Computed values

| formula | space group | system | functional | remark | result |
|---|---|---|---|---|---|
| orthorhombic TiSSe | Pmn2_1 | on the lattice of SnSSe | r2SCAN+D3(BJ) | - | mean distance to the nearest neighbour 2.439 Å; mean distance from the Ti site to its 6 nearest neighbours 2.553 Å |
| monoclinic YTlTeS | C2/m | - | DFT-PBEsol | doubtful | mean electron mass 0.65 electron masses |
| trigonal Pt4S3Se5 | P3m1 | - | rVV10 | - | elastic constant C33 37.87 GPa; elastic constant C44 27.95 GPa; Poisson's ratio (Hill average) 0.246 |
| TiRh3 | P63/mmc | - | DFT-r2SCAN | - | energy of formation -0.7 eV per atom |
| cubic Ti3Cu | Pm-3n | - | vdW-DF-cx | doubtful: the average over energy may be far from the value at the Fermi level itself, and can even change the other way | density of states within about 0.2 eV of the Fermi level 1.258 states/eV per atom |
| In5GaAsPSb4 | Cm | - | DFT-PBEsol | - | shear modulus (Hill average) 23.85 GPa; Young's modulus (Hill average) 61.47 GPa; highest zone-centre vibration of the computed cell 291.7 cm⁻¹; energy of mixing from In5GaAs2Sb4 and In5GaP2Sb4 in the Cm structure 0.033 meV/atom; Poisson's ratio (Hill average) 0.289; Vickers hardness (empirical estimate) 3.601 GPa |
| cubic ZrAuCuZn | F-43m | - | DFT-PBEsol | - | elastic Debye temperature 206.7 K |
| Pd2AuZn3 | P4/mmm | +1.5% biaxial strain in the (001) plane | DFT-HSE06 | - | lowest optical phonon at the zone centre (negative if imaginary) 63.43 cm⁻¹ |